Simulation summary

Task: estimate the r²SCAN-D4//ωB97X-D3(BJ) result for the gas-phase ion-pair formation e⁻ + CF3SO3H → CF3SO3⁺ (rearranged) + H⁻ + e⁻ (parent molecule: trifluoromethanesulfonic acid) (remark: not checked against measurements).
Answer: thermochemical threshold energy at 0 K 12.27 eV

Task: estimate the r²SCAN+rVV10 result for 1,3-dimethylimidazol-2-ylidene adsorbed on bare β-Mo2N(001) (coverage 0.69 per nm², intact) (remark: the surface is metastable, as it has a lower form).
Answer: deformation energy of the surface 0.53 eV, deformation energy of the adsorbate 2.39 eV, interaction energy of the deformed adsorbate and surface -5.71 eV and nonlocal dispersion term of the adsorption energy -0.75 eV

Task: estimate the ωB97X-D3(BJ) result for an intermediate in the gas-phase exchange of ligands between TaI5 and AlH3 to give TaHI4 and AlH2I (singlet, with both the old and the new bonds).
Answer: Al-I distance (bond that the reaction forms) 2.59 Å and Al-I Mayer bond order (bond that the reaction forms) 0.68

Q: What does r²SCAN+rVV10 give for Ce-substituted ZrO2 with the tetragonal P42/nmc structure and an Ce cation fraction of 9.38% (stress-free, one quasi-random Zr29Ce3O64 cell)?
A: The shortest edge of the pseudocubic cell is 5.114 Å, the middle edge of the pseudocubic cell is 5.119 Å and the longest edge of the pseudocubic cell is 5.220 Å.